Simulation summary

## clean (111) facet of Cu, HfCl4 adsorbed on a full inhibitor layer of 1-hexene (bound by BuCHCH2 → C6H11* + ½ H2; 2.7 per nm²), less one molecule per cell,, 1.48 nm² supercell, gas pressure 10 Pa
transition-state theory on optB88-vdW//r2SCAN+rVV10 results
remark: not checked against measurements; the inhibitors move aside, over an unknown barrier; with estimated vibrations
log10 of the equilibrium site occupancy (fraction of sites) by the intact molecule at 250 °C, neglecting reactions: -0.6

## clean (0001) facet of Ru, bis(ethylcyclopentadienyl)ruthenium adsorbed on a full inhibitor layer of acetone (bound by acetone → C3H5O* + ½ H2; 4.4 per nm²), 1.57 nm² supercell, gas pressure 10 Pa
transition-state theory on rev-vdW-DF2//r2SCAN+rVV10 results
remark: not checked against measurements; with estimated vibrations
log10 of the equilibrium site occupancy (fraction of sites) by the intact molecule at 250 °C, neglecting reactions: -8.5

## clean (0001) facet of Co, tetrakis(dimethylamido)hafnium adsorbed on a full inhibitor layer of butylphosphonic acid (bound by BuPO3H2 → PC4H10O3* + ½ H2; 5.4 per nm²), 1.47 nm² supercell, gas pressure 10 Pa
transition-state theory on optB88-vdW//r2SCAN+rVV10 results
remark: not checked against measurements; with estimated vibrations
log10 of the equilibrium site occupancy (fraction of sites) by the intact molecule at 250 °C, neglecting reactions: -8.6

## a-Si3N4 slab terminated by NH2 (4.3 nm⁻²) and NH (4.3 nm⁻²), bis(ethylcyclopentadienyl)ruthenium adsorbed on a full inhibitor layer of 1,2-ethanedithiol (bound by ethanedithiol + NH2* → C2H5S2* + NH3; 3.4 per nm²), less one molecule per cell,, 1.16 nm² supercell, gas pressure 10 Pa
transition-state theory on HSE06-D3(BJ)//r2SCAN+rVV10 results
remark: not checked against measurements; one patch of a glass that a learned potential made; the reference layer relaxed to a lower form; the slab has a lower form; with estimated vibrations
log10 of the equilibrium site occupancy (fraction of sites) by the intact molecule at 250 °C, neglecting reactions: -6.2

## clean (111) facet of Ir, tricarbonyl(trimethylenemethane)ruthenium adsorbed on a full inhibitor layer of (dimethylamino)trimethylsilane (bound by SiMe3(NMe2) → SiC5H14N* + ½ H2; 1.9 per nm²), less one molecule per cell,, 1.59 nm² supercell, gas pressure 10 Pa
transition-state theory on rev-vdW-DF2//r2SCAN+rVV10 results
remark: not checked against measurements; with estimated vibrations
log10 of the equilibrium site occupancy (fraction of sites) by the intact molecule at 250 °C, neglecting reactions: -5.3

## amorphous HfO2 with 6.7 OH per 100 Å² of surface, tetrakis(dimethylamido)hafnium adsorbed on a full inhibitor layer of isopropanol (bound by iPrOH + OH* → C3H7O* + H2O; 5.0 per nm²), 1.19 nm² supercell, gas pressure 10 Pa
transition-state theory on rev-vdW-DF2//r2SCAN+rVV10 results
remark: not checked against measurements; one patch of a glass that a learned potential made; with estimated vibrations
log10 of the equilibrium site occupancy (fraction of sites) by the intact molecule at 250 °C, neglecting reactions: -10.0

## amorphous Al2O3 with 7.2 OH per 100 Å² of surface, trimethylindium adsorbed on a full inhibitor layer of aniline (bound by aniline + OH* → C6H6N* + H2O; 4.5 per nm²), 1.11 nm² supercell, gas pressure 10 Pa
transition-state theory on rev-vdW-DF2//r2SCAN+rVV10 results
remark: not checked against measurements; one patch of a glass that a learned potential made; the slab has a lower form; with estimated vibrations
log10 of the equilibrium site occupancy (fraction of sites) by the intact molecule at 250 °C, neglecting reactions: -9.3

## Mo native oxide, modeled as a-MoO3 with 4.1 OH/nm², bis(ethylcyclopentadienyl)ruthenium adsorbed on a full inhibitor layer of (dimethylamino)trimethylsilane (bound by SiMe3(NMe2) + H* → SiC3H9* + C2H7N; 2.7 per nm²), 1.46 nm² supercell, gas pressure 10 Pa
transition-state theory on r2SCAN+rVV10 results
remark: not checked against measurements; one patch of a glass that a learned potential made; with estimated vibrations
log10 of the equilibrium site occupancy (fraction of sites) by the intact molecule at 250 °C, neglecting reactions: -7.7

## AlN(0001), with NH2 on three in four of the top Al atoms and NH3 on the rest, carrying the product of Mo(MeCp)(CO)2(NO) → Mo(MeCp)(CO)(NO)* + CO, H2 adsorbed, 1.00 nm² cell, gas at 10 Pa
transition-state theory on ωB97M-V//r2SCAN+rVV10 results
remark: not checked against measurements; the polar slab has an unscreened field
log10 of the equilibrium site occupancy (fraction of sites) by the intact molecule at 250 °C, neglecting reactions: -6.9

## bare Pt(111), HfCl4 adsorbed on a full inhibitor layer of aniline (bound by aniline → aniline*; 1.8 per nm²), 1.67 nm² cell, gas at 10 Pa
transition-state theory on optB88-vdW//r2SCAN+rVV10 results
remark: not checked against measurements; it binds more strongly between the inhibitors; rates may be too high at low temperature; with estimated vibrations
log10 of the equilibrium site occupancy (fraction of sites) by the intact molecule at 250 °C, neglecting reactions: -1.2

## amorphous WO3 with 4.1 OH per nm² (a model of tungsten's native oxide), dicarbonyl(methylcyclopentadienyl)(nitrosyl)molybdenum adsorbed, 1.46 nm² cell, gas at 10 Pa
transition-state theory on rev-vdW-DF2//r2SCAN+rVV10 results
remark: not checked against measurements; one patch of a glass that a learned potential made
log10 of the equilibrium site occupancy (fraction of sites) by the intact molecule at 250 °C, neglecting reactions: -7.7

## clean NiAl (110) facet, (cyclopentadienyl)tris(dimethylamido)hafnium adsorbed, 0.92 nm² supercell, gas pressure 10 Pa
transition-state theory on rev-vdW-DF2//r2SCAN+rVV10 results
remark: not checked against measurements; crowded by its periodic images
log10 of the equilibrium site occupancy (fraction of sites) by the intact molecule at 250 °C, neglecting reactions: -8.7

## ZnO(0001) (wurtzite, hydroxylated, bridging OH 5.6/nm²), bis(ethylcyclopentadienyl)ruthenium adsorbed on a full inhibitor layer of (dimethylamino)trimethylsilane (bound by SiMe3(NMe2) + H* → SiC3H9* + C2H7N; 2.8 per nm²), less one molecule per cell,, 1.44 nm² supercell, gas pressure 10 Pa
transition-state theory on HSE06-D3(BJ)//r2SCAN+rVV10 results
remark: not checked against measurements; the polar slab has an unscreened field; with estimated vibrations
log10 of the equilibrium site occupancy (fraction of sites) by the intact molecule at 250 °C, neglecting reactions: -4.8

## clean TiN (100) facet, MoCl5 adsorbed on a full inhibitor layer of butylamine (bound by BuNH2 → C4H10N* + ½ H2; 5.6 per nm²), less one molecule per cell,, 1.78 nm² supercell, gas pressure 10 Pa
transition-state theory on optB88-vdW//r2SCAN+rVV10 results
remark: not checked against measurements; with estimated vibrations
log10 of the equilibrium site occupancy (fraction of sites) by the intact molecule at 400 °C, neglecting reactions: 0.0

## distorted bare cubic TaN(100) surface, bis(dimethylamino)dimethylsilane adsorbed, 1.54 nm² supercell, gas pressure 10 Pa
transition-state theory on r2SCAN+rVV10 results
remark: not checked against measurements; a structure isn't fully relaxed; the ideal slab's distortion is peculiar to this cell
log10 of the equilibrium site occupancy (fraction of sites) by the intact molecule at 250 °C, neglecting reactions: 0.0

## pristine Si–Co–Si trilayer-terminated CoSi2(111), MoCl5 adsorbed on a full inhibitor layer of butanethiol (bound by BuSH → C4H9S* + H*; 3.6 per nm²), 1.10 nm² supercell, gas pressure 10 Pa
transition-state theory on optB88-vdW//r2SCAN+rVV10 results
remark: not checked against measurements; each molecule is taken to wait as the bound ion; the adsorbed precursor is ionized, so this holds only at about one per cell; with estimated vibrations
log10 of the equilibrium site occupancy (fraction of sites) by the intact molecule at 400 °C, neglecting reactions: -0.4

## clean (110) facet of W, tetrakis(ethylmethylamido)hafnium adsorbed on a full inhibitor layer of butanethiol (bound by BuSH → C4H9S* + ½ H2; 6.1 per nm²), 1.48 nm² supercell, gas pressure 10 Pa
transition-state theory on rev-vdW-DF2//r2SCAN+rVV10 results
remark: not checked against measurements; with estimated vibrations
log10 of the equilibrium site occupancy (fraction of sites) by the intact molecule at 250 °C, neglecting reactions: -12.6

## Cu2O(100) with 5.6 bridging OH per nm² (a model of copper's native oxide), carrying the product of O-H* + Mo(MeCp)(CO)2(NO) → O-Mo(CO)2(NO)* + MeCpH, H2 adsorbed, 1.43 nm² supercell, gas pressure 10 Pa
transition-state theory on rev-vdW-DF2//r2SCAN+rVV10 results
remark: not checked against measurements
log10 of the equilibrium site occupancy (fraction of sites) by the intact molecule at 250 °C, neglecting reactions: -10.2

## Ru(0001) surface covered by disordered RuO2 with 3.8 OH/nm² (Ru native-oxide model), H2O adsorbed on a full inhibitor layer of (dimethylamino)trimethylsilane (bound by SiMe3(NMe2) + H* → SiC3H9* + C2H7N; 2.5 per nm²), 1.57 nm² supercell, gas pressure 10 Pa
transition-state theory on r2SCAN+rVV10 results
remark: this method missed its lab check on layers' densities and losses; one patch of a glass that a learned potential made
log10 of the equilibrium site occupancy (fraction of sites) by the intact molecule at 250 °C, neglecting reactions: -4.1

## amorphous SiO2 with 4.1 OH per 100 Å² of surface, MoO2Cl2 adsorbed on a full inhibitor layer of (dimethylamino)dimethyl(octyl)silane (bound by SiMe2(nOct)(NMe2) + H* → SiC10H23* + C2H7N; 2.8 per nm²), 1.45 nm² supercell, gas pressure 10 Pa
transition-state theory on ωB97M-V//r2SCAN+rVV10 results
remark: not checked against measurements; one patch of a glass that a learned potential made; the slab has a lower form; with estimated vibrations
log10 of the equilibrium site occupancy (fraction of sites) by the intact molecule at 400 °C, neglecting reactions: -7.9

## bare Mo(110), MoO2Cl2 adsorbed on a full inhibitor layer of (dimethylamino)dimethyl(3,3,3-trifluoropropyl)silane (bound by SiMe2(C2H4CF3)(NMe2) → SiC7H15NF3* + ½ H2; 2.0 per nm²), less one molecule per cell,, 1.54 nm² cell, gas at 10 Pa
transition-state theory on optB88-vdW//r2SCAN+rVV10 results
remark: not checked against measurements; with estimated vibrations
log10 of the equilibrium site occupancy (fraction of sites) by the intact molecule at 400 °C, neglecting reactions: 0.0

## hydroxylated monoclinic ZrO2(-111), with 4.5 bridging OH per nm², carrying the product of O-H* + RuCpEt(CO)2 → O-RuEt(CO)2* + CpH, H2 adsorbed, 1.33 nm² supercell, gas pressure 10 Pa
transition-state theory on HSE06-D3(BJ)//r2SCAN+rVV10 results
remark: not checked against measurements; the reference surface relaxed to a lower form
log10 of the equilibrium site occupancy (fraction of sites) by the intact molecule at 250 °C, neglecting reactions: -7.2

## amorphous Si2N2O surface terminated with 1.7 NH2, 3.4 OH and 3.4 NH groups per nm², bis(cyclopentadienyl)ruthenium adsorbed, 1.18 nm² supercell, gas pressure 10 Pa
transition-state theory on HSE06-D3(BJ)//r2SCAN+rVV10 results
remark: not checked against measurements; one patch of a glass that a learned potential made; the slab has a lower form
log10 of the equilibrium site occupancy (fraction of sites) by the intact molecule at 250 °C, neglecting reactions: -5.3

## Si(110):H with one Si–H bond per top-layer atom, methoxo(methyl)bis(methylcyclopentadienyl)hafnium adsorbed, 1.25 nm² supercell, gas pressure 10 Pa
transition-state theory on rev-vdW-DF2//r2SCAN+rVV10 results
remark: not checked against measurements
log10 of the equilibrium site occupancy (fraction of sites) by the intact molecule at 250 °C, neglecting reactions: -9.5

## Si0.5Ge0.5(100), with OH on each dimer's Si and H on its Ge, on alternate sides of the row, bis(ethylcyclopentadienyl)ruthenium adsorbed, 1.22 nm² cell, gas at 10 Pa
transition-state theory on r2SCAN+rVV10 results
remark: not checked against measurements; one random arrangement of the alloy
log10 of the equilibrium site occupancy (fraction of sites) by the intact molecule at 250 °C, neglecting reactions: -4.9